r²SCAN gives WO2 in I41md a states at Fermi level with spin-orbit coupling of 0.14 per eV per atom and a cohesive energy with spin-orbit coupling of 6.48 eV/atom. Experiment gives WO2 (monoclinic, P21/c) a cohesive energy of 6.6854 eV per atom (0 K). r²SCAN gives Pt₂Ni₅Cr in Pbam a states at Fermi level with spin-orbit coupling of 1.11 per eV per atom. r2SCAN+rVV10 predicts that Bi₂InCdRb in I-4m2 has a states at Fermi level with spin-orbit coupling of 0.15 per eV per atom. r²SCAN gives IrAlBa₂O₆ in Fm-3m a states at Fermi level with spin-orbit coupling of 0.22 per eV per atom.